First-principles data

r2SCAN run on orthorhombic ZnMg₂F₆ (Pnnm) finished: ΔEf = -3.38 eV per atom
r2SCAN run on rhombohedral Pd₃CaCs₂F₁₂ (R3̄m) finished: ΔEf = -2.31 eV per atom
r2SCAN run on orthorhombic Ga₄Pd₄La₃ (Immm) finished: ΔEf = -0.86 eV per atom
r2SCAN+U run on NiSc2NpO8 (C2/m) finished: ΔEf = -2.78 eV per atom
r2SCAN+rVV10 run on monoclinic In₂Zn₃F₈ (C2/m) finished: ΔEf = -2.33 eV per atom
r2SCAN run on monoclinic Mn₃P₄ (C2/m) finished: ΔEf = -0.44 eV per atom
r2SCAN+U run on ZnCr3O(PO4)3 (P21/m) finished: ΔEf = -2.34 eV per atom
r2SCAN run on triclinic CuMg₂As₂O₈ (P1̄) finished: ΔEf = -1.86 eV per atom
r2SCAN run on rhombohedral MgCaLi₂Cl₆ (R3) finished: ΔEf = -2.28 eV per atom
r2SCAN+rVV10 run on triclinic C₂₀H₁₄O₄ (P1̄) finished: ΔEf = -0.19 eV per atom
r2SCAN run on hexagonal Sc₆YLa (P6̄m2) finished: ΔEf = 0.05 eV per atom
r2SCAN run on SrPd2B2C (I4/mmm) finished: ΔEf = -0.43 eV per atom
r2SCAN run on VFePd6 (P4/mmm) finished: ΔEf = -0.22 eV per atom
r2SCAN+U run on lithiomarsturite (LiCa₂Mn₂Si₅O₁₅H) finished: ΔEf = -2.92 eV per atom
r2SCAN+U run on monoclinic FeMg₃O₄ (C2/m) finished: ΔEf = -2.63 eV per atom
r2SCAN run on orthorhombic RaK₄H₆ (Cmcm) finished: ΔEf = -0.32 eV per atom